Within PBEsol+DMFT, Pt7Pd (space group Fm-3m) is found to have a maximum PM-phase persistent d-shell moment of 0.101 Bohr magnetons and a largest instantaneous d-shell moment m_inst of 0.761 Bohr magnetons.
Within PBEsol+DMFT, Si substituting for Ge (site 1 of 3) in La2Cu3MnGe4 (space group C222) (1 in 12) is found to have a maximum PM-phase persistent d-shell moment of 3.436 Bohr magnetons and a largest instantaneous d-shell moment m_inst of 3.606 Bohr magnetons.
V_Fe (q = 0) in WFe4Zn (space group F-43m) (24-atom cell) was studied in PBEsol+DMFT, where its maximum PM-phase persistent d-shell moment equals 1.129 Bohr magnetons and its largest instantaneous d-shell moment m_inst equals 2.077 Bohr magnetons.
A (0001)-oriented film of Ti4In3 (about 12 Å thick ({0001} on the underlying hexagonal axes)) was studied in PBEsol+DMFT, where its maximum PM-phase persistent d-shell moment equals 0.624 Bohr magnetons, its largest instantaneous d-shell moment m_inst equals 1.792 Bohr magnetons and its quasiparticle mass enhancement factor m*/mb equals 1.404.
Within PBEsol+DMFT, Sn_In in B2 RhIn (1 in 16) is found to have a maximum PM-phase persistent d-shell moment of 0.106 Bohr magnetons and a largest instantaneous d-shell moment m_inst of 1.141 Bohr magnetons.
Ga_Al in MnAl (space group P4/mmm) (25% Ga) was studied in PBEsol+DMFT, where its maximum PM-phase persistent d-shell moment equals 2.320 Bohr magnetons and its largest instantaneous d-shell moment m_inst equals 2.804 Bohr magnetons.
Within PBEsol+DMFT, IrPt4Ni7 (space group P-3m1) is found to have a maximum PM-phase persistent d-shell moment of 0.474 Bohr magnetons and a largest instantaneous d-shell moment m_inst of 1.061 Bohr magnetons.
Within PBEsol+DMFT, Mn substituting for V (site 3 of 3) in Ti4V3C3N4 (space group R3m) (11.1% Mn) is found to have a maximum PM-phase persistent d-shell moment of 3.840 Bohr magnetons and a largest instantaneous d-shell moment m_inst of 4.006 Bohr magnetons.
Within PBEsol+DMFT, Li_Cu (site 2 of 5) in NiAg2Cu5 (space group R3m) (20% Li) is found to have a maximum PM-phase persistent d-shell moment of 0.302 Bohr magnetons and a largest instantaneous d-shell moment m_inst of 0.999 Bohr magnetons.
Within PBEsol+DMFT, the (010) surface of CoMnS3 (space group P21/m) (6.5 Å film) is found to have a maximum PM-phase persistent d-shell moment of 1.410 Bohr magnetons, a largest instantaneous d-shell moment m_inst of 2.337 Bohr magnetons and a quasiparticle mass enhancement factor m*/mb of 2.019.
Co_Hf in HfS3 (space group P2_1/m) (1 in 8) was studied in PBEsol+DMFT, where its maximum PM-phase persistent d-shell moment equals 1.325 Bohr magnetons and its largest instantaneous d-shell moment m_inst equals 1.803 Bohr magnetons.
The (001) surface of Cs2MnSnTe4 (space group Fddd) (6.3 Å film) was studied in PBEsol+DMFT, where its maximum PM-phase persistent d-shell moment equals 4.764 Bohr magnetons and its largest instantaneous d-shell moment m_inst equals 4.790 Bohr magnetons.
PdNiGe (space group P21/m) was studied in PBEsol+DMFT, where its maximum PM-phase persistent d-shell moment equals 0.012 Bohr magnetons, its largest instantaneous d-shell moment m_inst equals 0.969 Bohr magnetons and its quasiparticle mass enhancement factor m*/mb equals 1.140.
Within PBEsol+DMFT, the (001) surface plane of CrNiP (space group Pnma) (10.0 Å film) (remark: not the ground state) is found to have a maximum PM-phase persistent d-shell moment of 3.546 Bohr magnetons and a largest instantaneous d-shell moment m_inst of 3.771 Bohr magnetons.
The (110) surface plane of Sc2RhZn (space group Fm-3m) (4.6 Å film) was studied in PBEsol+DMFT, where its maximum PM-phase persistent d-shell moment equals 0.024 Bohr magnetons, its largest instantaneous d-shell moment m_inst equals 1.169 Bohr magnetons and its quasiparticle mass enhancement factor m*/mb equals 1.007.
Within PBEsol+DMFT, the (100) surface plane of WCoNi2 (space group I4/mmm) (3.5 Å film) is found to have a maximum PM-phase persistent d-shell moment of 0.422 Bohr magnetons, a largest instantaneous d-shell moment m_inst of 1.529 Bohr magnetons and a quasiparticle mass enhancement factor m*/mb of 1.525.
MoAl (space group Fd-3m) was studied in PBEsol+DMFT, where its maximum PM-phase persistent d-shell moment equals 0.043 Bohr magnetons, its largest instantaneous d-shell moment m_inst equals 1.726 Bohr magnetons and its quasiparticle mass enhancement factor m*/mb equals 1.088.
Within PBEsol+DMFT, the (11-20) surface plane of BaNiO3 (space group P6_3mc) (5.6 Å film) is found to have a maximum PM-phase persistent d-shell moment of 0.000 Bohr magnetons and a largest instantaneous d-shell moment m_inst of 1.186 Bohr magnetons.
Within PBEsol+DMFT, the (110) surface plane of β-Ni2P2O7 (5.0 Å film) (remark: not the ground state) is found to have a maximum PM-phase persistent d-shell moment of 1.913 Bohr magnetons and a largest instantaneous d-shell moment m_inst of 1.936 Bohr magnetons.
La_Ca in CaV2O5 (space group Pmmn) (1 in 4) was studied in PBEsol+DMFT, where its maximum PM-phase persistent d-shell moment equals 1.217 Bohr magnetons and its largest instantaneous d-shell moment m_inst equals 1.731 Bohr magnetons.
Ni_Mn (3-fold site) in Mn3ZnC2 (space group P6_3/mmc) (1 in 24) was studied in PBEsol+DMFT, where its maximum PM-phase persistent d-shell moment equals 1.855 Bohr magnetons and its largest instantaneous d-shell moment m_inst equals 2.521 Bohr magnetons.
Within PBEsol+DMFT, a neutral Co vacancy in MnCoZn2 (space group P4mm) (32-atom cell) is found to have a maximum PM-phase persistent d-shell moment of 3.388 Bohr magnetons and a largest instantaneous d-shell moment m_inst of 3.566 Bohr magnetons.
Within PBEsol+DMFT, FeCoSi (space group Pnma) is found to have a maximum PM-phase persistent d-shell moment of 0.804 Bohr magnetons and a largest instantaneous d-shell moment m_inst of 1.859 Bohr magnetons.
Cu_Al (q = 0) in CuAl2O4 spinel (28-atom cell) was studied in PBEsol+DMFT, where its maximum PM-phase persistent d-shell moment equals 1.590 Bohr magnetons and its largest instantaneous d-shell moment m_inst equals 1.675 Bohr magnetons.